DFT results

BaCuMgF7 in P2_1/c, no. 14 by DFT-r2SCAN => field gradient Vzz (Ba) 5.72 ×10²¹ V/m², field gradient's asymmetry (Ba) 0.78, quadrupole coupling size (Ba) 32.6 MHz, highest NQR line (Ba) 17.9 MHz, field gradient Vzz (Cu) -2.05 ×10²¹ V/m², field gradient's asymmetry (Cu) 0.08